First-principles data

a-HfO2/a-SiO2 stack, O atom (bonded to 2 Si at 1.70 to 1.71 Å and 1 Hf at 2.33 Å; 1.4 Å into the amorphous SiO2 from the interface) in a stack by HSE (remark: one small model of the interface) → oxygen partial atomic charge (IAO scheme, ground state) -0.88 e
the reaction Mo(C6H6)* + O* → Mo* + cyclo[CH(O)CHCHCHCHCH]* on Mo(111) by optB88-vdW//rev-vdW-DF2 (remark: this method puts whole depositions too far uphill) → ΔrE for separately adsorbed species 1.65 eV